Task: estimate the HSE result for the (0001) surface of Ca3Mg4 (P63/m) (10.9 Å film) (remark: doubtful: it includes the strain energy of another functional's geometry).
Answer: surface energy σ 0.54 J m-2

Q: What does GGA-PBEsol give for the (10-10) surface of intermetallic La3RhPt2Sn3 (P-62m, no. 189) (t_film = 13.1 Å)?
A: The surface energy σ is 1.24 J m-2.

Q: What does r²SCAN give for intermetallic RhPdAgIn (F-43m, no. 216)?
A: The mean density of states in a window of roughly ±0.2 eV centred on E_F is 0.202 states/eV per atom and the Fermi-surface average of v_F is 8.897 10⁵ m/s.

Q: What does r2SCAN+D3(BJ) give for a neutral Sb-on-Zn antisite in Sr2ZnNSb (P21/m) (30-atom cell)?
A: The calculated largest spacing between adjacent energy levels near the Fermi level is 0.210 eV and the calculated energy gap between occupied and unoccupied states is 0.210 eV.

Task: estimate the GGA-PBEsol result for Na substituting for Hf in HfTi3Nb2N6 (P4/mmm) (1 in 4).
Answer: mean density of states in a window of roughly ±0.4 eV centred on E_F 0.399 states/eV per atom

Q: What does PBEsol+D3(BJ) give for a Cl-for-O substitution (site 2 of 6) in LaCa4B3O10 (Cm, no. 8) (1 out of 20)?
A: The calculated largest spacing between adjacent energy levels near the Fermi level is 2.268 eV and the calculated energy gap between occupied and unoccupied states is 0.939 eV.

Q: What does LDA give for intermetallic VMoPd (P4/nmm, no. 129)?
A: The mean density of states in a window of roughly ±0.4 eV centred on E_F is 0.998 states/eV per atom.

Task: estimate the HSE result for S substituting for O (site 2 of 4) in Sc2ZnO4 (R3m) (1 in 16).
Answer: calculated largest spacing between adjacent energy levels near the Fermi level 4.185 eV and calculated energy gap between occupied and unoccupied states 4.185 eV

Q: What does r²SCAN give for a Si-for-Al substitution in intermetallic Pd3Al (P4/mbm, no. 127) (1 out of 8)?
A: The mean density of states in a window of roughly ±0.4 eV centred on E_F is 0.495 states/eV per atom.

Q: What does GGA-PBEsol give for Zr substituting for Sc in SrScSb (I4/mmm) (1 in 10)?
A: The mean density of states in a window of roughly ±0.4 eV centred on E_F is 1.098 states/eV per atom.

Task: estimate the GGA-PBEsol result for a Pb-for-P substitution (site 1 of 4) in CrSi4P4 (P1, no. 1) (1 out of 16).
Answer: mean density of states in a window of roughly ±0.4 eV centred on E_F 0.253 states/eV per atom, net spin magnetization integrated over the cell 8.995 μB and max. atomic spin moment m_s 2.069 μB

Task: estimate the r2SCAN+rVV10 result for SrMgPdSi2 (I-4m2).
Answer: atomic volume 19.6 Å^3/atom

Task: estimate the LDA result for intermetallic NiBi (Cmcm, no. 63).
Answer: mean density of states in a window of roughly ±0.4 eV centred on E_F 0.681 states/eV per atom

Q: What does r²SCAN give for Ti4Ni2P3 (Amm2)?
A: The formation energy from the elements is -1.14 eV atom⁻¹.

Q: What does PBEsol+SOC give for EuCuOSe (P4/nmm)?
A: The magnetic moment is 1.52 Bohr magnetons per atom.

Task: estimate the PBEsol+DMFT result for iron silicide (Fe5Si) (P-3m1, no. 164).
Answer: max. long-lived d moment (PM state) 2.210 μB and instantaneous d-shell moment (maximum over sites) 2.533 μB

Q: What does GGA-PBEsol give for a Hg-for-Cd substitution in Zn3CdSTe3 (Pm, no. 6) (1 out of 4)?
A: The calculated largest spacing between adjacent energy levels near the Fermi level is 0.668 eV and the calculated energy gap between occupied and unoccupied states is 0.668 eV.

Task: estimate the r²SCAN result for the (110) surface of Co2ZnAl3 (P4/mmm) (4.0 Å film).
Answer: WF 4.66 eV

Task: estimate the PBEsol+D3(BJ) result for the (110) surface of strontium calcium gold nitride (SrCaAuN) (Cmcm, no. 63) (t_film = 10.8 Å).
Answer: surface energy σ 1.68 J m-2

Q: What does r2SCANh give for Zn4Mg2S5Te (P3, no. 143)?
A: The calculated largest spacing between adjacent energy levels near the Fermi level is 3.460 eV and the calculated energy gap between occupied and unoccupied states is 3.460 eV.

Task: estimate the PET-MAD-S 1.6 (machine-learned potential) result for hafnium zinc indium carbide (Hf4ZnInC2) (P-6m2, no. 187).
Answer: arithmetic mean of the Voigt and Reuss shear moduli 83.70 GPa, Young's modulus (Voigt–Reuss–Hill average) 204.3 GPa, c11 265.9 GPa, c12 58.23 GPa, c13 56.89 GPa and c33 224.8 GPa

Task: estimate the HSE result for a neutral Pt-on-Pd antisite (site 1 of 2) in PtPd3Te8 (C2/m) (36-atom cell, from the pure elements) (remark: doubtful: it includes the strain energy of another functional's geometry).
Answer: formation energy -0.30 eV

Task: estimate the r²SCAN result for an Y-for-Ba substitution in cubic ZrBaO3 (Pm-3m, no. 221) (1 out of 8) (remark: doubtful).
Answer: substitution energy E_sub 1.73 eV

Task: estimate the r2SCAN+rVV10 result for cesium rubidium scandium sulfide (CsRbSc2S4) (Pm, no. 6).
Answer: E_mix (ref. CsScS2 and RbScS2, both R3m) 5.639 meV/atom